Simulation summary

Formula	Case	Method	Remark	Most stable charge state for E_F at the valence band maximum of orthorhombic Hf0.5Zr0.5O2 [e]	Stable charge state (E_F at CBM of orthorhombic Hf0.5Zr0.5O2) [e]
V_O near the orthorhombic Hf0.5Zr0.5O2(100)/amorphous SiO2 interface	0.3 Å into the orthorhombic Hf0.5Zr0.5O2 from interface 2, at a site bonded to 1 Hf + 1 Si + 1 Zr	TASK	one site in one model; shallow levels aren't counted; the defect moves or rebonds away from this site; a charge that is stable in HSE06 wasn't tried in r2SCAN	2	-2